Simulation summary

With HSE06, we obtain for Zn$_{2}$HgSeTe$_{2}$ (Cm, no. 8) a calculated band gap of 1.1 eV.